Computed values

PET-MAD-S 1.6 (machine-learned potential) predicts that Ga replacing As (Ga_As) in AsPtSr (P6_3/mmc) (1 in 8) has a substitution energy of 0.56 eV.
PET-OMat-S (machine-learned potential) gives Si substituting for As in zinc-blende GaAs (F-43m) (1 in 16) a substitution energy of 1.03 eV.